formula  space group  method  result
Y3PtC  #63  PBEsol  enthalpy of formation -0.6 eV per atom
NiTi2O5  #63  HSE06  max. atomic moment 1.69 μ_B; saturation magnetisation μ_0M_s 0.00 T; FM stabilisation energy against the most favourable competing order -2 meV per magnetic atom